Compound & System & Method & Remark & Energy of the transition state less that on the clean surface, both relative to the gas [eV] \\
\hline
reaction TiCl4* → TiCl3* + Cl* on Al-terminated γ-TiAl(110) precovered with 3.7 CH3CH(CH2)CH3 per nm² & slab area 1.37 × 10⁻¹⁴ cm² per cell & RPBE//rev-vdW-DF2 & the barrier may be too high, as the path starts above the reactants' lowest state; the surface itself rearranges; the layer rearranges into a higher form than its reference, and a lower one may exist; may include a further rebuilding of the surface & 2.66 \\
Ta(CH₃)₃Cl₂(ads) → Ta(CH₃)₃Cl(ads) + Cl(ads) on Al₃Ta(110) (Al termination, Ta precoverage 17.9 nm⁻²) & slab area 1.4 × 10⁻¹⁴ cm² per cell & optB88-vdW//rev-vdW-DF2 & the same calculation in rev-vdW-DF2 missed its lab check on clean surfaces' barriers; it binds differently on the clean surface & -4.71 \\
reaction Rh(MeCp)(chd)* → Rh(chd)* + (MeCp)* on Rh(111) precovered with 1.3 (MeCp) per nm² & 1.57 nm² cell, chd: 1,3-cyclohexadiene & r2SCAN+rVV10//rev-vdW-DF2 & the same calculation in rev-vdW-DF2 missed its lab check on clean surfaces' barriers; the clean surface's value is doubtful; the saddle is mainly another motion than the bond's breaking; the slab's lower magnetic state isn't used & 0.60 \\
reaction Ru(Me-amd)2(CO)2* → Ru(Me-amd)(CO)2* + Me-amd* on Al-terminated RuAl(100) precovered with 4.3 C2H5 per nm² & 1.61 nm² cell, Me-amd: N,N'-dimethylacetamidinate & r2SCAN+rVV10//rev-vdW-DF2 & the same calculation in rev-vdW-DF2 missed its lab check on clean surfaces' barriers; the barrier may be too high, as the path starts above the reactants' lowest state; only an estimate, as no saddle converged; it binds differently on the clean surface; the clean surface's value is doubtful & 1.89 \\
reaction Cu(hfac)(cod)* → Cu(cyclo[CCH2CH2CHCHCH2CH2CH])(hfac)* + H* on Al-terminated θ-CuAl2(001) precovered with 15.9 Al per nm² & 1.83 nm² cell, cod: 1,5-cyclooctadiene, hfac: hexafluoroacetylacetonate & r2SCAN+rVV10//rev-vdW-DF2 & the same calculation in rev-vdW-DF2 missed its lab check on clean surfaces' barriers; the surface itself rearranges; the clean surface was searched harder than the layer; it binds differently on the clean surface & 0.28 \\
reaction Si2H6* → 2 SiH3* on Co/Si-terminated CoSi(100) precovered with 13.7 Si per nm² & slab area 1.17 × 10⁻¹⁴ cm² per cell & r2SCAN+rVV10//rev-vdW-DF2 & the same calculation in rev-vdW-DF2 missed its lab check on clean surfaces' barriers; the slab's lower magnetic state isn't used; it binds differently on the clean surface & 2.63 \\
CH₃CH(CH₃)OH* decomposition to CH₃C(CH₃)OH* + H* over Mo(110) in the presence of coadsorbed ethylcyclopentadienyl (EtCp) at 2.3 nm⁻² & slab area 1.75 × 10⁻¹⁴ cm² per cell & rev-vdW-DF2 & this method missed its lab check on clean surfaces' barriers; the clean surface's cell may differ in width & 0.79 \\
elementary step Al(CH₃)₂Cl* → Al(CH₃)₂* + Cl* on the Al/Ni-terminated NiAl(110) surface precovered by 1.2 iPr-dad nm⁻² & 1.64 nm² cell, iPr-dad: 1,4-diisopropyl-1,4-diazabutadiene & r2SCAN+rVV10//rev-vdW-DF2 & the same calculation in rev-vdW-DF2 missed its lab check on clean surfaces' barriers; the saddle has no imaginary mode on a rigid slab; the clean surface's cell may differ in width & -0.24 \\
reaction Ir(EtCp)(cod)* → Ir(cyclo[CCH2CH2CHCHCH2CH2CH])(EtCp)* + H* on Ir(211) precovered with 1.1 (EtCp) per nm² & 1.82 nm² cell, cod: 1,5-cyclooctadiene & optB88-vdW//rev-vdW-DF2 & the same calculation in rev-vdW-DF2 missed its lab check on clean surfaces' barriers; the barrier may be far too high, as the path may not begin at the reactant's lowest pose; the layer rearranges into a higher form than its reference, and a lower one may exist; the search may have missed a lower arrangement of the layer; the clean surface was searched harder than the layer & 1.15 \\
conversion of Ru(acac)2(CO)₂* to co-adsorbed Ru(acac)(CO)₂* and acac* on Ru(101̄5) covered beforehand with 5.9 CO per nm² & 1.69 nm² cell, acac: acetylacetonate & rev-vdW-DF2 & this method missed its lab check on clean surfaces' barriers; the clean surface was searched harder than the layer; DFT didn't follow the whole path; it binds differently on the clean surface; the clean surface's value is doubtful & 1.85 \\
transfer of one chlorine atom from NiCl₂* to the surface, leaving NiCl*, on Ni/Si-terminated NiSi(111) at an initial coverage of 7.8 Ni* per nm² & slab area 1.16 × 10⁻¹⁴ cm² per cell & r2SCAN+rVV10//rev-vdW-DF2 & the same calculation in rev-vdW-DF2 missed its lab check on clean surfaces' barriers; the barrier may be too high, as the path starts above the reactants' lowest state; the saddle has no imaginary mode on a rigid slab; the clean surface's value is doubtful & -0.36 \\
reaction SiHCl3* → SiHCl2* + Cl* on Si-terminated C54-TiSi2(111) precovered with 3.9 (Cp) per nm² & slab area 1.82 × 10⁻¹⁴ cm² per cell & rev-vdW-DF2 & this method missed its lab check on clean surfaces' barriers; the layer has a lower arrangement that the search missed; the clean surface's cell may differ in width & 1.28 \\
Si₃H₈(ads) → SiH₃SiHSiH₃(ads) + H(ads) on Mo₃Si(110) (Si termination, I precoverage 5.9 nm⁻²) & slab area 1.35 × 10⁻¹⁴ cm² per cell & r2SCAN+rVV10//rev-vdW-DF2 & the same calculation in rev-vdW-DF2 missed its lab check on clean surfaces' barriers; the layer rearranges into a higher form than its reference, and a lower one may exist; it binds differently on the clean surface & 2.58 \\
the reaction Si3H8* → SiH3SiH2SiH2* + H* on Si-terminated tetragonal WSi2(112) precovered with 9.6 CO per nm² & 1.24 nm² cell & RPBE//rev-vdW-DF2 & the layer has a lower arrangement that the search missed; the surface itself rearranges; counts from the reactant's rearranged layer; the top may be too high, as its layer is in a higher form than the reactant's; the search may have missed a lower arrangement of the layer; may include a further rebuilding of the surface; the layer is metastable; only an estimate, as no saddle converged; it binds differently on the clean surface & 1.22 \\
the reaction SiH2I2* → SiHI2* + H* on Si-terminated CoSi2(111) precovered with 9.0 Cl per nm² & 1.12 nm² cell & RPBE//rev-vdW-DF2 & the surface itself rearranges; the layer rearranges into a higher form than its reference, and a lower one may exist; may include a further rebuilding of the surface; the clean surface's value is doubtful & 2.90 \\
reaction Rh(CH₂CHCH₂)(CO)₂* → Rh(CH₂CCH₂)(CO)₂* + H* on Si-terminated MnP-type RhSi(011) (axes b < a < c) precovered with 7.6 I per nm² & slab area 1.58 × 10⁻¹⁴ cm² per cell & optB88-vdW//rev-vdW-DF2 & the same calculation in rev-vdW-DF2 missed its lab check on clean surfaces' barriers; it binds differently on the clean surface & 3.26 \\
SiHI₂–H bond-breaking step SiH₂I₂* → SiHI₂* + H* on Si-terminated t-MoSi₂(112) with 4.0 N(CH₃)₂ nm⁻² preadsorbed & slab area 1.24 × 10⁻¹⁴ cm² per cell & rev-vdW-DF2 & this method missed its lab check on clean surfaces' barriers; it binds differently on the clean surface & 0.93 \\
the reaction Co(tmeda)* → Co(CH3N(CH2)CH2CH2N(CH3)CH3)* + H* on Al/Co-terminated CoAl(110) precovered with 5.5 AlCl per nm² & 0.91 nm² cell, tmeda: tetramethylethylenediamine & rev-vdW-DF2 & this method missed its lab check on clean surfaces' barriers; it binds differently on the clean surface & 0.74 \\
the reaction NbBr5* → NbBr4* + Br* on Si-terminated NbSi2(10-12) precovered with 7.8 Cl per nm² & 1.53 nm² cell & optB88-vdW//rev-vdW-DF2 & the same calculation in rev-vdW-DF2 missed its lab check on clean surfaces' barriers; the layer has a lower arrangement that the search missed; the surface itself rearranges; the layer rearranges into a higher form than its reference, and a lower one may exist; it binds differently on the clean surface & 2.52 \\
CHC–H bond-breaking step C₂H₂* → CHC* + H* on Ni-terminated δ-Ni₂Si(100) (b < a < c) with 19.1 Si nm⁻² preadsorbed & slab area 1.05 × 10⁻¹⁴ cm² per cell & r2SCAN+rVV10//rev-vdW-DF2 & the same calculation in rev-vdW-DF2 missed its lab check on clean surfaces' barriers; the surface itself rearranges; only an estimate, as no saddle converged & 0.11 \\
the reaction SiH3N(CH3)2* → N(CH3)2* + SiH3* on Si-terminated IrSi(011) (axes b < a < c) precovered with 5.1 F per nm² & 1.57 nm² cell & r2SCAN+rVV10//rev-vdW-DF2 & the same calculation in rev-vdW-DF2 missed its lab check on clean surfaces' barriers; the surface itself rearranges; only an estimate, as no saddle converged; the clean surface's value is doubtful & 1.12 \\